Calculated properties

Formula; Symmetry; System; Method; Remark; Result
SrLa2ZrO6; R3; neutral La vacancy (site 1 of 2), 70-atom cell; DFT-HSE06; -; "calculated largest energy gap near the Fermi level 3.144 eV; calculated E_LUMO − E_HOMO 2.448 eV; net spin magnetic moment per cell 3 μB; largest atomic spin magnetic moment 0.623 μB"
NbV2Ga2; #127; iron-for-vanadium substitution (Fe_V), 1 out of 12; DFT-PBEsol; -; ΔE_sub 0.73 eV
ordered Cd0.75Zn0.25S0.25Se0.75; #6; gold-for-cadmium substitution (AuCd) (site 1 of 3), 1 out of 12; MS-B86bl; doubtful: it includes the strain energy of another functional's geometry; ΔE_sub 2.19 eV
Nb2VMo; #216; hafnium-for-vanadium substitution (Hf_V), 1 out of 8; MACE-MPA-0 (machine-learned potential); -; ΔE_sub 0.29 eV
ZrS2Br2; #2; -; r2SCAN+D3(BJ)-ATM; doubtful; m_e* 2.67 m₀
ScCoGe; -; film with its surfaces parallel to the (10-10) planes, thickness ≈ 11 Å, indices referred to the ordered cell, Y substituted for the outermost Sc; DFT-HSE06; -; calculated bandgap energy 0.00 eV
CdAlSbS(11-20) surface; #160; 6.4 Å slab; DFT-PBEsol; -; CBM depth below vacuum 4.29 eV
V2Pd3(110) surface; #139; 3.8 Å slab; HISS; -; E_vac − E_F 4.43 eV